{"compound": "nickel nitride (10-11)/molybdenum diselenide (0001)", "method": "r2SCAN+rVV10 with HSE06 band edges", "remark": "this method failed a lab check: a barrier's change between two metals on one substrate", "n-SBH [eV]": 0.525, "p-SBH [eV]": 0.876}
{"compound": "molybdenum disilicide (101)/phosphorus pentoxide (100), lattice match 2", "method": "r2SCAN+rVV10 with HSE06 band edges", "remark": "this method failed a lab check: a barrier's change between two metals on one substrate", "n-SBH [eV]": 1.56, "p-SBH [eV]": 6.05}
{"compound": "lead(111) deposited on strontium hafnate (001) (orthorhombic perovskite type)", "method": "r2SCAN+rVV10 with HSE06 band edges", "n-SBH [eV]": 1.93}
{"compound": "nickel monoaluminide (110) deposited on zirconia(210) (polar orthorhombic hafnia structure)", "method": "r2SCAN+rVV10 with HSE06 band edges", "n-SBH [eV]": 1.82}
{"compound": "gallium nitride with an Al0.7Y0.3O1.5 overlayer", "method": "r2SCAN with hybrid band edges", "remark": "a learned potential made the glass; this method failed a lab check: barrier for electrons", "barrier height for electrons going from the semiconductor to the insulator [eV]": 2.04}
{"compound": "nickel ditelluride–WSi2N4 monolayer interface", "method": "r2SCAN+rVV10 with HSE06 band edges", "remark": "this method failed a lab check: a barrier's change between two contacts, against spectra", "n-SBH [eV]": 1.58, "p-SBH [eV]": 1.11}
{"compound": "titanium monoselenide (10-10)/hafnium silicate (101)", "method": "r2SCAN+rVV10 with HSE06 band edges", "remark": "this method failed a lab check: a barrier's change between two metals on one substrate", "n-SBH [eV]": 4.34, "p-SBH [eV]": 2.95}
{"compound": "Fm-3m Au(111) on P4/mbm RbAlF4(001)", "method": "r2SCAN+rVV10 with HSE06 band edges", "remark": "this method failed a lab check: a barrier's change between two metals on one substrate", "n-SBH [eV]": 7.14, "p-SBH [eV]": 2.52}
{"compound": "4H-SiC with a Si0.7Ta0.3O1.84N0.2 overlayer", "method": "r2SCAN with hybrid band edges", "remark": "a learned potential made the glass; this method failed a lab check: barrier for electrons", "barrier height for electrons going from the semiconductor to the insulator [eV]": 1.71}
{"compound": "Fm-3m Cu(100) on Imm2 SrSi6N8(010)", "method": "r2SCAN+rVV10 with HSE06 band edges", "remark": "this method failed a lab check: a barrier's change between two metals on one substrate", "n-SBH [eV]": 2.63, "p-SBH [eV]": 1.81}
{"compound": "titanium nitride (100)/calcium hexafluoroplatinate (01-12)", "method": "r2SCAN+rVV10 with HSE06 band edges", "remark": "this method failed a lab check: a barrier's change between two metals on one substrate", "n-SBH [eV]": 2.07, "p-SBH [eV]": 2.58}
{"compound": "I41/amd Mo2N(100) on R-3 MgTiO3(0001)", "method": "r2SCAN+rVV10 with HSE06 band edges", "remark": "this method failed a lab check: a barrier's change between two metals on one substrate", "n-SBH [eV]": 0.598, "p-SBH [eV]": 4.67}
{"compound": "tantalum/zinc telluride (001)", "method": "r2SCAN with HSE06 band edges", "remark": "this method failed a lab check: a barrier's change between two contacts on one III–V crystal; this method failed a lab check: a barrier's change between two nitrides or other such compounds on Si or Ge", "n-SBH [eV]": 1.33, "p-SBH [eV]": 0.633}
{"compound": "ruthenium dioxide (100)/ScNiSb(110)", "method": "r2SCAN+rVV10 with HSE06 band edges", "remark": "this method failed a lab check: a barrier's change between two metals on one substrate", "n-SBH [eV]": 0.376, "p-SBH [eV]": -0.0153}
{"compound": "gold(100)/copper vanadium selenide (100)", "method": "r2SCAN+rVV10 with HSE06 band edges", "remark": "this method failed a lab check: a barrier's change between two metals on one substrate", "n-SBH [eV]": 0.895, "p-SBH [eV]": 0.802}
{"compound": "lanthanum monotelluride (100)/Ba2HfS4(001)", "method": "r2SCAN+rVV10 with HSE06 band edges", "remark": "this method failed a lab check: a barrier's change between two metals on one substrate", "n-SBH [eV]": -0.619, "p-SBH [eV]": 2.24}
{"compound": "CuZn(110) on Sr-ended SrHfO3(101) (orthorhombic perovskite structure)", "method": "r2SCAN+rVV10 with HSE06 band edges", "n-SBH [eV]": 2.48}
{"compound": "gold(111) deposited on alumina(01−12) (corundum structure)", "method": "r2SCAN+rVV10 with HSE06 band edges", "n-SBH [eV]": 4.73, "observed": "Au on Al2O3 (amorphous): Schottky barrier for electrons = 4.1 eV (ALD film on (100) Si, not crystallized, internal photoemission)"}
{"compound": "aluminum(110)/zinc germanium arsenide (110)", "method": "r2SCAN+rVV10 with HSE06 band edges", "remark": "this method failed a lab check: a barrier's change between two metals on one substrate", "n-SBH [eV]": 0.613, "p-SBH [eV]": 0.408}
{"compound": "RuAl(110) on LiYF4(112) (scheelite structure)", "method": "r2SCAN+rVV10 with HSE06 band edges", "n-SBH [eV]": 3.83}
{"compound": "4H-SiC with a Hf0.9Al0.1O1.95 overlayer", "method": "r2SCAN with hybrid band edges", "remark": "a learned potential made the glass; this method failed a lab check: barrier for electrons", "barrier height for electrons going from the semiconductor to the insulator [eV]": 0.652}
{"compound": "Fm-3m LaH2(110) on P21/c La2SiO5(010)", "method": "r2SCAN+rVV10 with HSE06 band edges", "remark": "this method failed a lab check: a barrier's change between two metals on one substrate", "n-SBH [eV]": 1.47, "p-SBH [eV]": 4.78}
{"compound": "LaRh2(100)/Y3TaO7(010)", "method": "r2SCAN+rVV10 with HSE06 band edges", "remark": "this method failed a lab check: a barrier's change between two metals on one substrate", "n-SBH [eV]": 0.543, "p-SBH [eV]": 4.52}
{"compound": "scandium trialuminide (111)/hafnium diselenide (0001)", "method": "r2SCAN+rVV10 with HSE06 band edges", "remark": "this method failed a lab check: a barrier's change between two metals on one substrate", "n-SBH [eV]": 0.177, "p-SBH [eV]": 0.822}
{"compound": "CuAl(11-2)/ScPdSb(110)", "method": "r2SCAN+rVV10 with HSE06 band edges", "remark": "this method failed a lab check: a barrier's change between two metals on one substrate", "n-SBH [eV]": 0.325, "p-SBH [eV]": 0.0748}
{"compound": "gold(100)/ruthenium diantimonide (101)", "method": "r2SCAN+rVV10 with HSE06 band edges", "remark": "this method failed a lab check: a barrier's change between two metals on one substrate", "n-SBH [eV]": 0.351, "p-SBH [eV]": 0.170}
{"compound": "gold(111)/YNiSb(110)", "method": "r2SCAN+rVV10 with HSE06 band edges", "remark": "this method failed a lab check: a barrier's change between two metals on one substrate", "n-SBH [eV]": 0.223, "p-SBH [eV]": 0.178}
{"compound": "palladium(110)–antimony telluride monolayer interface", "method": "r2SCAN+rVV10 with HSE06 band edges", "remark": "the sheet didn't stay whole; this method failed a lab check: a barrier's change between two contacts, against spectra", "n-SBH [eV]": 0.206, "p-SBH [eV]": 0.528}
{"compound": "P63/mmc Nb2GaC(10-10) on Pnnm PtO2(010)", "method": "r2SCAN+rVV10 with HSE06 band edges", "remark": "this method failed a lab check: a barrier's change between two metals on one substrate", "n-SBH [eV]": 0.804, "p-SBH [eV]": 1.31}
{"compound": "silver(110)/copper gallium telluride (110)", "method": "r2SCAN+rVV10 with HSE06 band edges", "remark": "this method failed a lab check: a barrier's change between two metals on one substrate", "n-SBH [eV]": 0.757, "p-SBH [eV]": 0.443}
{"compound": "palladium diantimonide (100)/zinc-blende boron nitride (110)", "method": "r2SCAN+rVV10 with HSE06 band edges", "remark": "this method failed a lab check: a barrier's change between two metals on one substrate", "n-SBH [eV]": 2.93, "p-SBH [eV]": 2.86}
{"compound": "tantalum(110)/strontium metavanadate (100)", "method": "r2SCAN+rVV10 with HSE06 band edges", "remark": "this method failed a lab check: a barrier's change between two metals on one substrate", "n-SBH [eV]": 0.488, "p-SBH [eV]": 3.72}